Simulation summary

NaMoSiO5 [C2/c] was studied in r2SCAN+U, where its distance to the convex hull equals 44 meV per atom and its density ρ equals 3.96 g/cm^3.
Within r2SCAN, Y4Pd3Zn [Pmm2] is found to have a reflectivity at 450 nm of 45 %, a reflectivity at 550 nm of 54 %, a reflectivity at 633 nm of 55 % and a reflectivity at 650 nm of 54 %.
EuYbH2Br2 [P4mm] was studied in r2SCAN, where its modulus of the hydrogen nuclear quadrupole coupling e²Qq/h equals 0.0016 MHz and its max. NQR freq. (H) equals 0.0015 MHz.
Within r2SCAN+rVV10, phosphammite ((NH4)2HPO4) is found to have an elastic tensor component C46 of -1.1 GPa.
Au7Sb3 [Immm] was studied in r2SCAN, where its unscreened Drude plasma energy equals 6.52 eV, its lowest unscreened intraband plasma energy over electric-field directions equals 5.89 eV, its position of the lowest plasmon resonance equals 8.99 eV, its −ε_1/ε_2 at 633 nm equals 1.2, its absorptance averaged over the solar spectrum in the opaque limit equals 19 % and its daylight transmittance of a 10 nm film equals 18 %.
HfNiRuGa [F-43m] was studied in r2SCAN, where its imaginary part of the interband dielectric function at 0.5 eV equals 35, its imaginary part of the interband dielectric function at 0.75 eV equals 37, its imaginary part of the interband dielectric function at 1 eV equals 17, its imaginary part of the interband dielectric function at 1.25 eV equals 17, its imaginary part of the interband dielectric function at 1.5 eV equals 19 and its imaginary part of the interband dielectric function at 2 eV equals 17.
La2O2(O2) [C2/m] was studied in HSE06, where its calculated E_g (direct) equals 5.44 eV and its calculated band gap with SOC equals 5.28 eV.
NbRhPt14 [P4/mmm] was studied in r2SCAN, where its atomic volume equals 15.3 Å³ per atom.
BaSrAg2P2 [P-3m1] was studied in HSE06, where its calculated bandgap energy equals 0.73 eV.
Within r2SCAN, Zr3FeN [Cmcm] is found to have a ρ × λ (worst axis) of 47.5 ×10⁻¹⁶ Ω m².
Within r2SCAN, MnNi2Rh [P4/mmm] is found to have a 3d orbital population per Mn atom (occupied states) of 5.6, a Mn 3d-band center vs. E_F (occupied states) of -2.53 eV, a 3d orbital population per Ni atom (occupied states) of 8.8, a Ni 3d-band center vs. E_F (occupied states) of -1.91 eV, a 4d orbital population per Rh atom (occupied states) of 8.4 and a Rh 4d-band center vs. E_F (occupied states) of -2.74 eV.
Within r2SCAN+rVV10, KLiSr2I6 [R3] is found to have an atomic volume of 42.3 Å³ per atom.
Ti12InSn3 [Pmmm] was studied in r2SCAN, where its titanium 3d density of states at the Fermi energy per eV per titanium atom equals 0.69, its indium 5s density of states at the Fermi energy per eV per indium atom equals 0.010, its indium 5p density of states at the Fermi energy per eV per indium atom equals 0.16, its tin 5s density of states at the Fermi energy per eV per tin atom equals 0.008 and its tin 5p density of states at the Fermi energy per eV per tin atom equals 0.11.
Within r2SCAN shifted to the HSE06 gap, CaPaF6 [Fm-3m] is found to have a long-wavelength refractive index of 1.38, a high-frequency dielectric constant of 1.89, a refractive index at 589 nm of 1.38, a V-number of 69, an optical absorption edge at 1 μm⁻¹ (direct transitions only) of 5.46 eV and a calculated absorption onset relative to the band gap of 1.92 eV.
K2AcUSe4 [P2/m] was studied in r2SCAN+rVV10, where its 3p orbital population per K atom (occupied states) equals 6.0, its VBM-referenced center of mass of the occupied K 3p partial DOS equals -15.03 eV, its 6d orbital population per Ac atom (occupied states) equals 1.8, its 5f orbital population per Ac atom (occupied states) equals 0.4, its VBM-referenced center of mass of the occupied Ac 5f partial DOS equals -3.10 eV and its 6d orbital population per U atom (occupied states) equals 1.9.
Within r2SCAN+rVV10, Rb2LiPdBr6 [R-3m] is found to have a plasma energy of 1.02 eV, a root mean square (RMS) electron velocity on the Fermi surface of 2.38 ×10⁵ m/s, a ρλ of 115 ×10⁻¹⁶ Ω m², a lowest plasma frequency ω_p of 0.04 eV, a max. plasma freq. of 1.25 eV and a best-axis ρλ of 76.5 ×10⁻¹⁶ Ω m².